First-principles data

According to LAK on r2SCAN geometries, an O atom (bonded to 1 In, 2 Ga and 1 Zn; 2.70 Å from the defect) at interstitial H (charge -1; as H on metal; nearest metals Ga at 1.6 Å, In at 2.5 Å, In at 2.8 Å, In at 3.1 Å and Ga at 3.2 Å) in non-crystalline InGaZnO$_4$ (remark: such values missed their lab check; a learned potential made the glass; usually not the lowest form at this charge; the sign means little, as η is near 1) has a ¹⁷O quadrupole coupling constant (C_Q) of -1.76 MHz.

At the LAK on r2SCAN geometries level, an O atom (neighbours In at 2.18 Å (which has 6 O), Zn at 2.18 Å (4 O), Zn at 2.20 Å (5 O), In at 2.31 Å (5 O), In at 2.34 Å (6 O); H at 2.30 Å; 2.3 Å from the defect) at interstitial H (charge 0; as H on metal; nearest metals Zn at 1.7 Å, Zn at 2.2 Å, Zn at 2.6 Å, In at 2.6 Å and Zn at 2.6 Å) in amorphous In-Zn oxide (In:Zn = 1:5) (remark: a learned potential made the glass; this form is never the stable one in HSE06) shows a Fermi contact coupling A$_{iso}$ of ¹⁷O of -54.2 MHz, a smallest-magnitude ¹⁷O A-tensor principal component of -32.1 MHz, an intermediate-magnitude ¹⁷O A-tensor principal component of -32.3 MHz and a largest-magnitude principal value of the ¹⁷O hyperfine tensor of -98.3 MHz.